Sr$_{2}$NiGe (space group #160); TM (remark: doubtful: it includes the strain energy of another functional's geometry); formation energy: -0.4 eV per atom
La$_{3}$PtCu (space group #12); SG4 (remark: doubtful: it includes the strain energy of another functional's geometry); formation energy: -0.4 eV per atom
Ca$_{6}$TaO$_{8}$ (space group #225); optB88-vdW (remark: doubtful: it includes the strain energy of another functional's geometry); formation energy: -3.3 eV per atom
InNbO4 (space group P2/c); MACE-MPA-0 (machine-learned potential); formation energy: -2.3 eV per atom
SrY$_{2}$Te$_{4}$ (space group #63); GGA-PBEsol; formation energy: -1.5 eV per atom
Rb$_{8}$Pt$_{2}$AsP$_{3}$ (space group #8); WC (remark: doubtful: it includes the strain energy of another functional's geometry); formation energy: -0.4 eV per atom
Pb₄Cd₂TeSSe₄ (space group C2); WC; formation energy: -0.5 eV per atom
Sc$_{4}$IrNi$_{2}$ (space group #166); SevenNet-l3i5 (machine-learned potential); formation energy: -0.6 eV per atom
InGa$_{5}$Te$_{4}$S$_{2}$ (space group #8); rVV10; formation energy: -0.4 eV per atom
CrTi$_{2}$ZrN$_{4}$ (space group #160); GGA-PBEsol; formation energy: -1.5 eV per atom
BaPbIn$_{4}$O$_{8}$ (space group #10); GGA-PBEsol; formation energy: -1.6 eV per atom
Sr$_{4}$CdInSnSi (space group #8); MS-B86bl (remark: doubtful: it includes the strain energy of another functional's geometry); formation energy: -0.4 eV per atom